Simulation summary

r2SCAN+rVV10 predicts that the band of the symmetric N-C stretch of CH3 bonded to N (3 modes per cell) at the reacting site after the step Zr-O-H* + Hf(NMe2)4 → Zr-O-Hf(NMe2)3* + HNMe2 (earlier: ZrCl4 binds at O-H and loses Cl as HCl, then H2O replaces the grafted group's Cl with OH, releasing HCl (three times)) on low-cristobalite SiO2(101) (single-silanol coverage: 4.9 nm⁻²) (1.6 nm² supercell) (remark: such values missed their lab check in r2SCAN+rVV10; the product may have lower forms) has a harmonic band position averaged over modes with intensities as weights of 980 cm⁻¹ and a vibrational wavenumber in the harmonic approximation with hydrogen exchanged for deuterium of 843 cm⁻¹.
rev-vdW-DF2 gives the band of the N-H stretch of weakly hydrogen-bonded NH bonded to two Si (mixed with the antisymmetric N-H stretch of weakly hydrogen-bonded NH2 bonded to Hf and Si; one mode per cell) at the reacting site after the step N-H* + Hf(NMe2)4 → N-Hf(NMe2)3* + HNMe2 on β-Si3N4(0001) with 6.0 NH2/nm² and 6.0 NH/nm² (1.5 nm² supercell) (remark: such values missed their lab check in r2SCAN+rVV10; the product may have lower forms) a harm. freq. of 3410 cm⁻¹.
r2SCAN+rVV10 gives a gain peak (mostly the antisymmetric C-H stretch of CH3 bonded to C; the lower in wavenumber of 2 such) in the infrared difference spectrum (after less before, reacting groups only, field normal to the surface, 20 cm-1 line width) of the step Si-H* + Hf(MeCp)2Me(OMe) → Si-Hf(MeCp)2(OMe)* + CH4 on 2×1-reconstructed (100) face of silicon with one hydrogen atom chemisorbed on every dimer atom (1.2 nm² supercell) (remark: the product may have lower forms) a harm. freq. of 3076 cm⁻¹.
DFT-PBEsol gives the band of the Ge-N stretch of N bonded to two C and Ge (mixed with the symmetric N-C stretch of CH3 bonded to N; one mode per cell) at the reacting site after the step Ge-H* + SiMe3(NMe2) → Ge-NMe2* + SiHMe3 on 2×1-reconstructed (100) face of germanium with one hydrogen atom chemisorbed on every dimer atom (1.3 nm² supercell) (remark: the product may have lower forms) a harm. freq. of 545 cm⁻¹.
rev-vdW-DF2 gives the band of the C-H stretch of CH3 bonded to N (mixed with the antisymmetric C-H stretch of CH3 bonded to N; the 2nd highest in wavenumber of 4 such; 2 modes per cell) at the reacting site after the step Hf(NMe2)4 → Hf(NMe2)3* + NMe2* on p(2×2)-O on Ru(0001) at a quarter monolayer in hcp hollows (1.0 nm² supercell) (remark: such values missed their lab check in r2SCAN+rVV10; the product may have lower forms) a harmonic band position averaged over modes with intensities as weights of 2865 cm⁻¹.
rev-vdW-DF2 predicts that the band of the C-O stretch of CO bonded to W (2 modes per cell) at the reacting site after the step W(CO)6 → W(CO)5* + CO* on clean Mo(110) (1.1 nm² supercell) (remark: such values missed their lab check in r2SCAN+rVV10; the product may have lower forms) has a harmonic band position averaged over modes with intensities as weights of 2031 cm⁻¹.